{"formula": "NH2NH* dissociation to NHNH* + H* at the (100) surface of iridium", "xc": "harmonic transition-state theory on RPBE//rev-vdW-DF2", "log₁₀ of the forward rate constant k_f (s⁻¹) at 200 °C": 6.3, "log₁₀ of the forward rate constant k_f (s⁻¹) at 300 °C": 7.5, "log₁₀ of the forward rate constant k_f (s⁻¹) at 400 °C": 8.4, "log10(k_rev/s⁻¹) at 300 °C, per site at unit coverages": -0.1}
{"formula": "reaction Ru(C2H5)Cp(CO)2* → Ru(cyclo[CCHCHCHCH])(C2H5)(CO)2* + H* on Ru(10-15) precovered with 4.1 C2H5 per nm²", "case": "lateral cell area: 1.69 nm²", "xc": "harmonic transition-state theory on rev-vdW-DF2", "remark": "this method missed its lab check on clean surfaces' barriers; the barrier may be far too high, as the path may not begin at the reactant's lowest pose; may be too fast, as any rise to the separated fragments isn't counted", "log₁₀ of the forward rate constant k_f (s⁻¹) at 200 °C": 6.8, "log₁₀ of the forward rate constant k_f (s⁻¹) at 300 °C": 7.8, "log₁₀ of the forward rate constant k_f (s⁻¹) at 400 °C": 8.6}
{"formula": "reaction Ni(cyclo[CCHCHCHCH])* → Ni* + cyclo[CCHCHCHCH]* on Ni/Si-terminated NiSi(010) (axes b < a < c)", "xc": "harmonic transition-state theory on r²SCAN+rVV10//rev-vdW-DF2", "remark": "the same calculation in rev-vdW-DF2 missed its lab check on barriers; the saddle has no imaginary mode on a rigid slab", "log₁₀ of the forward rate constant k_f (s⁻¹) at 200 °C": 7.7, "log₁₀ of the forward rate constant k_f (s⁻¹) at 300 °C": 8.6, "log₁₀ of the forward rate constant k_f (s⁻¹) at 400 °C": 9.2, "log10(k_rev/s⁻¹) at 300 °C, per site at unit coverages": 6.9}
{"formula": "reaction Co(iPr-dad)2* → Co(CH3CH(CH3)NCHCNCH(CH3)CH3)(iPr-dad)* + H* on Si-terminated CoSi2(111) precovered with 2.0 N(CH3)2 per nm²", "case": "1.49 nm² cell, iPr-dad: 1,4-diisopropyl-1,4-diazabutadiene", "xc": "harmonic transition-state theory on rev-vdW-DF2", "remark": "this method missed its lab check on clean surfaces' barriers; the barrier may be too high, as the path starts above the reactants' lowest state; may be too fast, as any rise to the separated fragments isn't counted", "log₁₀ of the forward rate constant k_f (s⁻¹) at 200 °C": 5.0, "log₁₀ of the forward rate constant k_f (s⁻¹) at 300 °C": 6.2, "log₁₀ of the forward rate constant k_f (s⁻¹) at 400 °C": 7.1}
{"formula": "*N2H4 → *NH2NH + *H on Rh(211) predosed with chlorine to 5.6 atoms nm⁻²", "case": "lateral cell area: 1.07 nm²", "xc": "harmonic transition-state theory on r²SCAN+rVV10//rev-vdW-DF2", "remark": "the same calculation in rev-vdW-DF2 missed its lab check on clean surfaces' barriers; the layer rearranges into a higher form than its reference, and a lower one may exist; the slab's lower magnetic state isn't used", "log₁₀ of the forward rate constant k_f (s⁻¹) at 200 °C": 4.4, "log₁₀ of the forward rate constant k_f (s⁻¹) at 300 °C": 5.9, "log₁₀ of the forward rate constant k_f (s⁻¹) at 400 °C": 7.1, "log10(k_rev/s⁻¹) at 300 °C, per site at unit coverages": 5.6}
{"formula": "the reaction RuO2* → RuO* + O* on Al/Ru-terminated RuAl(110)", "xc": "harmonic transition-state theory on r²SCAN+rVV10//rev-vdW-DF2", "remark": "the same calculation in rev-vdW-DF2 missed its lab check on barriers; the slab's lower magnetic state isn't used", "log₁₀ of the forward rate constant k_f (s⁻¹) at 200 °C": 8.8, "log₁₀ of the forward rate constant k_f (s⁻¹) at 300 °C": 9.5, "log₁₀ of the forward rate constant k_f (s⁻¹) at 400 °C": 10.1, "log10(k_rev/s⁻¹) at 300 °C, per site at unit coverages": 7.2, "common logarithm of the reaction probability per molecule striking the surface from the gas at 300 °C": 0.0}
{"formula": "decomposition of adsorbed Mo(NH)(CO)4 to adsorbed Mo(NH)(CO)3 and CO over the Mo/N-terminated (001) surface of β-Mo2N", "xc": "harmonic transition-state theory on optB88-vdW//rev-vdW-DF2", "remark": "the same calculation in rev-vdW-DF2 missed its lab check on barriers; an earlier saddle may be higher", "log₁₀ of the forward rate constant k_f (s⁻¹) at 200 °C": 11.3, "log₁₀ of the forward rate constant k_f (s⁻¹) at 300 °C": 11.4, "log₁₀ of the forward rate constant k_f (s⁻¹) at 400 °C": 11.6, "log10(k_rev/s⁻¹) at 300 °C, per site at unit coverages": 8.3}
{"formula": "reaction Hf(N(CH3)2)3(Cp)* → Hf(cyclo[CCHCHCHCH])(N(CH3)2)3* + H* on Hf/N-terminated HfN(100)", "xc": "harmonic transition-state theory on optB88-vdW//rev-vdW-DF2", "remark": "the same calculation in rev-vdW-DF2 missed its lab check on barriers", "log₁₀ of the forward rate constant k_f (s⁻¹) at 200 °C": 6.5, "log₁₀ of the forward rate constant k_f (s⁻¹) at 300 °C": 7.7, "log₁₀ of the forward rate constant k_f (s⁻¹) at 400 °C": 8.5, "common logarithm of the reaction probability per molecule striking the surface from the gas at 300 °C": 0.0}